| crystal | space group | system | functional | remark | result | experiment |
|---|---|---|---|---|---|---|
| gaseous Fe(CO)5⁺ | - | doublet, cation of: pentacarbonyliron | ωB97X-D3(BJ) | - | Hirshfeld charge on the Fe atom 0.08 e; least positive Hirshfeld charge on one carbonyl ligand 0.16 e; most positive Hirshfeld charge on one carbonyl ligand 0.19 e; Hirshfeld spin population on the Fe atom 0.88; lowest Hirshfeld spin population on one carbonyl ligand 0.01; highest Hirshfeld spin population on one carbonyl ligand 0.03 | - |
| the reaction Ru(C6H6)(chd)(g) + 5 CH3CH(CH3)OH(g) → Ru(s) + 5 CH3C(CH3)O(g) + 6 C2H4(g) | - | chd: 1,3-cyclohexadiene | optB88-vdW//rev-vdW-DF2 | this method missed its lab check, putting depositions too far uphill | electronic reaction energy 3.62 eV; reaction free energy with each gas at 1 bar (200 °C) -1.58 eV; reaction free energy with each gas at 1 bar (300 °C) -2.53 eV; reaction free energy with each gas at 1 bar (400 °C) -3.47 eV | - |
| gas-phase reaction SiH3Cl + NH3 → SiH2Cl(NH2) + H2 | - | - | r2SCAN-D4//PBE0-D3(BJ) | not checked against measurements; the barrier from the reactants' complex may be much higher | activation enthalpy at 298 K (one step, from separated reactants) 120.0 kJ/mol | - |
| (0001) surface of β-Si3N4 with NH2 and NH coverages of 6.0 and 6.0 nm⁻² | - | surface N atom (bonded to 2 H and Si, and to W of the adsorbate; donating 2 H bonds to N; 0.1 Å below the adsorbate-free surface's top heavy atom) beside intact adsorbed WF6, coverage 0.67 per nm² | r2SCAN ΔSCF on r2SCAN+rVV10 geometries | its lab check passed, but had no case like this | core-level N 1s binding energy (from the vacuum level of the adsorbate-free surface, calibrated to one measured line) 402.85 eV; core-level N 1s binding-energy shift (relative to the substrate's own line) 2.43 eV; initial-state part of the N 1s shift (relative to the substrate's own line) 1.94 eV; final-state (screening) part of the N 1s shift (relative to the substrate's own line) 0.49 eV | - |
| amorphous indium-zinc oxide (1:3 In:Zn) | - | Zn atom (bonded to 4 O; 3.08 Å from the defect) at an O vacancy holding one H (charge +1; as H on metal; the missing O was bonded to 1 In and 3 Zn; nearest metals Zn at 1.9 Å, Zn at 2.0 Å, In at 2.3 Å, Zn at 2.4 Å and Zn at 3.1 Å) | DFT-r2SCAN | not checked against measurements; a learned potential made the glass; without the cell's charged background, about 0.2 eV higher per unit of positive charge; with the core hole its sign may differ | initial-state Zn 1s binding-energy shift (relative to its element's mean in the defect-free film) -0.05 eV; initial-state Zn 1s binding-energy shift (relative to the same atom without the defect) 0.30 eV | - |
| TiSi | Pnma | C migration by the interstitial mechanism, in the fastest direction, along [010] | r2SCAN+rVV10 + harmonic transition-state theory on rescaled r2SCAN geometries and vibrations | not checked against measurements; reaching this path from the most stable site may cost more | log10 of the diffusivity in m²/s (100 °C) -27.2; log10 of the diffusivity in m²/s (400 °C) -18.1; log10 of the diffusivity in m²/s (800 °C) -13.8; activation energy of diffusion (Arrhenius slope at 400 °C) 1.52 eV; log10 of the diffusion prefactor D0 in m²/s (400 °C) -6.7 | - |
| t-ZrO2 (space group P42/nmc) co-doped with 12.5% La and 6.25% Ti on cation sites plus 3.12% compensating V_O per O site | - | stress-free, one quasi-random Zr26La4Ti2O62 cell | DFT-HSE06 | the same calculation in r2SCAN+rVV10 missed its lab check; the tetragonal cell is distorted, and is tetragonal only on average | mean static permittivity (at fixed strain) 35.4; lowest principal static permittivity (at fixed strain) 28.9; middle principal static permittivity (at fixed strain) 36.8; highest principal static permittivity (at fixed strain) 40.3 | - |
| gas-phase reaction Ru(Me-amd)2 → Ru(Me-amd) + Me-amd | - | Me-amd: N,N'-dimethylacetamidinato | PBE0-D3(BJ) | not checked against measurements; a ground state's spin is unsure | bond dissociation enthalpy at 298 K 429.7 kJ/mol; reaction entropy at 298 K and 1 bar 204 J/(mol K) | - |
| gas-phase dissociative ionization e⁻ + CF3OCF3 → CF3O⁺ (much stretched) + CF3 + 2 e⁻ | - | parent molecule: bis(trifluoromethyl) ether | PBE0-D3(BJ)//ωB97X-D3(BJ) | DFT may falsely share the charge between the ion's pieces | thermochemical threshold energy at 0 K 17.06 eV | - |
| bare monoclinic HfO2(-111) | - | ordered monolayer of the thiol C6HF5S (R-SH → RS* + H*, R = pentafluorophenyl, H* on a surface anion), 2.29 molecules per nm², 1 per cell | rev-vdW-DF2 | this kind of calculation missed its lab check | monolayer thickness (from the uncoated surface's top atom to the molecules', not counting H) 4.6 Å | - |
| H on S's site in free-standing monolayer GaS | - | - | dielectric-dependent range-separated hybrid r2SCAN | - | highest stable charge 1 e; lowest stable charge -1 e | - |
| gas-phase silylation reaction HfF4 + SiH4 → Hf(SiH3)F3 + HF | - | - | r2SCAN-D4//ωB97X-D3(BJ) | not checked against measurements | reaction enthalpy at 298 K 224.5 kJ/mol | - |
| CH2N adsorbed on Ni-terminated δ-Ni2Si(100) (axes b < a < c) | - | - | RPBE//rev-vdW-DF2 | the same calculation in rev-vdW-DF2 missed its lab check | formation energy (against CH4(g), NH3(g) and H2(g)) 2.01 eV | - |
| O vacancy decorated with 2 H atoms near the amorphous Al2O3/amorphous InGaZnO4 interface | - | 0.6 Å into the amorphous Al2O3 from interface 1 | HISS | one site in one model; shallow levels aren't counted; the passivant doesn't stay bonded at the defect | stable charge with the Fermi level at the VBM of amorphous InGaZnO4 4 e; stable charge with the Fermi level at the CBM of amorphous InGaZnO4 2 e | - |
| iPrOH adsorbed on Si(111), with one H on each top Si atom | - | coverage 0.87 per nm², intact | r2SCAN+rVV10 | - | deformation energy of the surface 0.01 eV; deformation energy of the adsorbate 0.00 eV; interaction energy of the deformed adsorbate and surface -0.27 eV; nonlocal dispersion term of the adsorption energy -0.20 eV | - |
| α-cristobalite SiO2(101) with 4.9 single silanols per nm² | - | etch step (*O)3SiF + HF(g) + H2O(g) → (*O)2SiF2 + *OH + H2O(g) (HF breaking the Si-O back bond, with H2O as the proton's relay), 1.63 nm² cell | ωB97M-V//r2SCAN+rVV10 with a CCSD(T) cluster correction | not checked against measurements; a better way to the gas may need less | desorption energy of the gaseous product 0.50 eV | - |
| gamma-Cu5Zn8 | - | - | rev-vdW-DF2 | not checked against measurements | formation energy -0.10 eV/atom | formation enthalpy = -0.126 eV/atom (298 K) |
| a 5-atom Co cluster on Ti(0001) | - | unreacted with the surface | r2SCAN+rVV10 | this method missed its lab check; a larger cell may hold a lower, longer shape; the slab's magnetism may be an artefact; its magnetic state differs between methods | energy of the heaped or upright form less the flat-lying form 1.35 eV | - |
| bare Mo(110) slab | - | C atom (in C6H14N; bonded to 3 H and C; one of 4 alike) of the adsorbed product of the step SiH3(NiPr2) → SiH3* + NiPr2*, coverage 0.89 per nm² | PBEsol ΔSCF on r2SCAN+rVV10 geometries | not checked against measurements; the product may have lower forms | core-level C 1s binding-energy shift (relative to C bonded to 3 H and C in gaseous SiH3(NiPr2), after adding the adsorbate-free surface's work function) -0.68 eV | - |
| the gas-phase addition OsO4 + HCl → OsO3(OH)Cl | - | - | CCSD(T)//ωB97X-D3(BJ) | not checked against measurements; its basis overbinds saddles with such heavy atoms, so the barrier is probably too low | activation enthalpy at 298 K (from separated reactants, singlet path) 89.8 kJ/mol | - |
| amorphous oxide with a metal composition of In:Ga:Zn = 1:1:2 | - | Zn atom (bonded to 4 O and 1 H; to 4 O without the defect; 2.20 Å from the defect) at interstitial H (charge -1; as H on metal; nearest metals In at 1.8 Å, In at 1.9 Å, Zn at 2.2 Å, Zn at 2.9 Å and Zn at 3.2 Å) | DFT-r2SCAN | not checked against measurements; a learned potential made the glass; usually not the lowest form at this charge; includes a lasting rearrangement of the glass; without the cell's charged background, about 0.2 eV higher per unit of positive charge; with the core hole its sign may differ | initial-state Zn 1s binding-energy shift (relative to its element's mean in the defect-free film) 0.30 eV; initial-state Zn 1s binding-energy shift (relative to the same atom without the defect) 0.18 eV | - |
| polar orthorhombic (Pca21) ZrO2 with Ce on 6.25% of the cation sites, with the dopants filling adjacent cation planes in turn, normal to the polar phase's b axis | - | stress-free, Zr30Ce2O64 cell, single domain, axis 1 the long one and 3 along the polarization as counted from fluorite | r2SCAN+rVV10 | - | clamped-ion piezoelectric constant e33 0.66 C/m²; internal-strain part of the piezoelectric constant e33 -2.54 C/m²; clamped-ion elastic constant C33 415 GPa | - |
| aqueous cleavage of the Si-O bond of Si(OPO(OH)2)(OSiH3)2-OSiH3 (a cluster model of SiO2) by H3PO4 | - | 3 further explicit waters, etchant at 1 mol/L, an alternative to the lowest path found, associative path | ωB97M-V/SMD//B3LYP-D4 | this method missed its lab check | Gibbs energy barrier at 25 °C (largest rise from the reactants or any minimum reached first) 45.7 kJ/mol | - |
| isolated Mo atom on substrate-free 1T-HfS2 single layer with a cross-layer S vacancy pair on nearest-neighbour top and bottom sites | - | - | RPBE on r2SCAN+rVV10 geometries | the same calculation in r2SCAN+rVV10 missed its lab check; may not be converged | binding energy (at its deepest site, against the free atom, positive if bound) 3.61 eV; energy relative to the free atom (at the transition state for passing through) -2.04 eV; energy relative to an adatom on the pristine sheet (at its deepest site) -0.51 eV; energy relative to an adatom on the pristine sheet (at the transition state for passing through) 1.06 eV | - |
| reaction B(OH)2(NHBH2) + HF → BH2(NH2) + BF(OH)2 in aqueous solution | - | undissociated molecules at 1 mol/L in pure water, no explicit solvent | PBE0-D3(BJ)/SMD//B3LYP-D4 | ωB97M-V favors borates' fluorination far too much, to judge by measurements; the continuum hydrates HF too weakly | Gibbs energy of reaction at 25 °C -58.0 kJ/mol | - |
| Ca5Pd6Ge6 | Im-3m | r2SCAN structure | DFT-PBEsol | - | product ρλ of resistivity and mean free path (constant mean free path) 20.7 ×10⁻¹⁶ Ω m² | - |
| 4H-silicon carbide | - | point defect Hf_Si, 4H polytype, quasi-cubic (k) Si site, neutral, averaged over directions | HSE06 (partly with r2SCAN force constants) + T-matrix and Boltzmann transport | the same calculation in r2SCAN missed its lab check; from a small supercell, whose images affect the defect strongly | lattice thermal conductivity at 300 K (1e17 defects/cm³) 464 W/(m K); lattice thermal conductivity at 300 K (1e18 defects/cm³) 424 W/(m K); lattice thermal conductivity at 300 K (1e19 defects/cm³) 309 W/(m K); lattice thermal conductivity at 300 K (1e20 defects/cm³) 139 W/(m K) | - |
| CH3O* dissociation to CH3* + O* on Si-terminated RhSi(011), a MnP-type structure indexed with b < a < c | - | - | optB88-vdW//rev-vdW-DF2 | not checked against measurements | reaction energy (each species adsorbed separately) 0.10 eV | - |
| NH3 binding to [Au(NH3)3(H2O)]³⁺ in water (giving [Au(NH3)4]³⁺ + H2O) | - | - | DLPNO-CCSD(T)/CBS//B3LYP-D4 plus ωB97M-V/SMD solvation with no outer waters | the same calculation in ωB97M-V/SMD missed its lab check; the method's mean absolute error on like measurements is 9.5 log units | log10 of the binding constant at 25 °C 17.0 | - |
| atomic F adsorbed on Pt(111), with a quarter layer of O in fcc hollows (2×2) | - | coverage 0.94 per nm² | vdW-DF2 | - | shortest bond from adsorbate F to surface Pt 2.02 Å | - |
| ZnS (zinc sulfide) | F-43m | shear displacement of 1/2[1-10] across the (111) slip plane, in the shuffle set, with 10×10²⁰ free electrons per cm³ | HSE06 on r2SCAN geometries | not checked against measurements | unstable stacking fault energy (relaxed only along the normal) 805 mJ/m² | - |
| GaN | F-43m | Al on Ga's site at the intrinsic stacking fault on (111), charge 0 | PBEsol on r2SCAN geometries | not checked against measurements | segregation energy (on the site nearest the fault plane, negative if bound) -0.013 eV | - |